Simulation summary

LAK on r²SCAN geometries gives a Ga atom (bonded to 4 O; 2.99 Å from the defect) at interstitial H (charge +1; as a hydroxyl; nearest metals Zn at 2.5 Å, Zn at 2.5 Å, In at 2.7 Å, Ga at 3.0 Å and Ga at 3.0 Å) in amorphous InGaZnO4 generated with a cooling rate of 270 K/ps (remark: such values missed their lab check; a learned potential made the glass) a gallium-71 quadrupolar coupling C_Q of -6.5 MHz. LAK on r²SCAN geometries gives a Ga atom (bonded to 4 O at 1.80 to 1.92 Å) (the lower in coupling of 2 such) in amorphous mixed oxide of indium, gallium and zinc in the atomic proportions 1:1:2 (quenched, defect-free, sample ID 2) (remark: such values missed their lab check; a learned potential made the glass) a gallium-71 quadrupolar coupling C_Q of 23.0 MHz. HSE06 on r²SCAN geometries predicts that a Ga atom (neighbours O at 1.79, 1.83, 1.88 and 1.90 Å; nearest metal Ga at 2.91 Å; 2.97 Å from the defect) at interstitial H (charge +1; as a hydroxyl; nearest metals Ga at 2.4 Å, Ga at 2.6 Å, In at 2.6 Å, Ga at 2.8 Å and Ga at 2.9 Å) in amorphous mixed oxide of indium, gallium and zinc in the atomic proportions 1:4:1 (remark: such values missed their lab check; a learned potential made the glass; includes a lasting rearrangement of the glass) has a gallium-71 quadrupolar coupling C_Q of 22.6 MHz and an electric field gradient asymmetry parameter of 0.29. LAK on r²SCAN geometries gives a Ga atom (bonded to 4 O; 2.25 Å from the defect) at interstitial H (charge -1; as H on metal; nearest metals Ga at 1.6 Å, Ga at 2.3 Å, Zn at 2.6 Å, Zn at 3.1 Å and Zn at 3.3 Å) in amorphous In-Ga-Zn oxide (In:Ga:Zn = 1:3:6) (remark: such values missed their lab check; a learned potential made the glass; usually not the lowest form at this charge) a gallium-71 quadrupolar coupling C_Q of -21.6 MHz. DFT (r2SCAN) predicts that a Ga atom (bonded to 4 O at 1.80 to 1.86 Å) in amorphous mixed oxide of indium, gallium and zinc in the atomic proportions 4:2:3 (quenched, defect-free, sample ID 6) (remark: such values missed their lab check; a learned potential made the glass) has a gallium-71 quadrupolar coupling C_Q of 15.1 MHz and an electric field gradient asymmetry parameter of 0.21. DFT (r2SCAN) predicts that a Ga atom (bonded to 4 O; 3.90 Å from the defect) at an O vacancy holding one H (charge -1; as H on metal; the missing O was bonded to 3 Ga; nearest metals Ga at 1.6 Å, Ga at 1.6 Å, Ga at 2.1 Å, Ga at 3.3 Å and Ga at 3.4 Å) in Ga2O3 with an amorphous structure (remark: such values missed their lab check; a learned potential made the glass; metals trap two of the electrons, and in HSE06 such forms are almost never as stable as charge +1) has a gallium-71 quadrupolar coupling C_Q of 33.8 MHz and an electric field gradient asymmetry parameter of 0.23. HSE06 on r²SCAN geometries gives a Ga atom (bonded to 5 O; 3.84 Å from the defect) at an O vacancy (charge 0; the missing O was bonded to 1 In and 2 Ga; nearest metals Ga at 1.6 Å, Ga at 1.7 Å, In at 2.2 Å, In at 3.3 Å and Ga at 3.5 Å) in non-crystalline In-Ga oxide of metal composition In:Ga = 1:2 (remark: such values missed their lab check; a learned potential made the glass) a gallium-71 quadrupolar coupling C_Q of 19.1 MHz. DFT (r2SCAN) gives a Ga atom (bonded to 4 O; 2.78 Å from the defect) at an O vacancy (charge +2; the missing O was bonded to 1 Ga and 2 Zn; nearest metals Zn at 2.4 Å, Zn at 2.6 Å, Ga at 2.8 Å, Ga at 3.4 Å and Ga at 3.4 Å) in amorphous mixed oxide of indium, gallium and zinc in the atomic proportions 1:3:2 (remark: such values missed their lab check; a learned potential made the glass) a gallium-71 quadrupolar coupling C_Q of 32.5 MHz and an electric field gradient asymmetry parameter of 0.76. LAK on r²SCAN geometries predicts that a Ga atom (bonded to 4 O at 1.85 to 1.93 Å) in amorphous In-Ga-Zn oxide (In:Ga:Zn = 5:1:3) (defect-free, quenched sample 2) (remark: such values missed their lab check; a learned potential made the glass) has a gallium-71 quadrupolar coupling C_Q of -10.9 MHz. r²SCAN with semicore states gives a Ga atom (bonded to 4 O at 1.84 to 1.93 Å) in non-crystalline Ga-Zn oxide of metal composition Ga:Zn = 5:1 (quenched, defect-free, sample ID 1) (remark: such values missed their lab check; a learned potential made the glass) a gallium-71 quadrupolar coupling C_Q of 15.1 MHz. DFT (r2SCAN) predicts that a Ga atom (bonded to 4 O; 3.37 Å from the defect) at an O vacancy holding one H (charge +1; as H on metal; the missing O was bonded to 2 Ga and 1 Zn; nearest metals Ga at 1.8 Å, Zn at 2.2 Å, Ga at 2.8 Å, Ga at 3.1 Å and Ga at 3.3 Å) in non-crystalline Ga-Zn oxide of metal composition Ga:Zn = 2:1 (remark: such values missed their lab check; a learned potential made the glass) has a gallium-71 quadrupolar coupling C_Q of -13.1 MHz and an electric field gradient asymmetry parameter of 0.69. DFT (r2SCAN) predicts that a Ga atom (bonded to 4 O; 2.53 Å from the defect) at interstitial H (charge -1; as a hydroxyl; nearest metals Ga at 2.5 Å, Ga at 2.6 Å, Ga at 2.6 Å, In at 2.7 Å and Ga at 3.4 Å) in amorphous mixed oxide of indium, gallium and zinc in the atomic proportions 1:2:1 (remark: such values missed their lab check; a learned potential made the glass; metals trap two of the electrons, and in HSE06 such forms are almost never as stable as charge +1; includes a lasting rearrangement of the glass) has a gallium-71 quadrupolar coupling C_Q of -16.1 MHz and an electric field gradient asymmetry parameter of 0.44.